Task: estimate the r2SCAN result for the Ho-Rh-Sn compound Ho2Rh3Sn5 (Cmc21, no. 36).
Answer: cell volume per atom 21 Å³ per atom

Q: What does r²SCAN+rVV10 give for Bi1 Br2 Gd1 O2 (P4mm, no. 99)?
A: The cell volume per atom is 20 Å³ per atom.